At the r²SCAN level, an In atom (bonded to 6 O; 2.79 Å from the defect) at interstitial H (charge +1; as a hydroxyl; nearest metals Zn at 2.5 Å, Ga at 2.7 Å, In at 2.8 Å, Zn at 2.9 Å and Zn at 3.0 Å) in low-density non-crystalline InGaZnO4 (mass density 5.53 g/cm³) (remark: such values missed their lab check, which had only other elements; a learned potential made the glass) shows a ¹¹⁵In C_Q of -239 MHz and a η_Q of 0.72.